Computed values

With RPBE//r²SCAN+rVV10, we obtain for a neutral S atom on Si's site in otherwise bare Si(001)-2×1 surface with a full top layer of As atoms (periodic surface cell, 2.36 nm²) (remark: r2SCAN+rVV10 missed its lab check; may include the trapping of the dopant's carrier) a layer-9-to-layer-4 segregation energy, beneath-dimer-row position, negative values favour segregation of 0.13 eV and a segregation energy from the ninth to the sixth atomic layer, negative if favourable of 0.00 eV.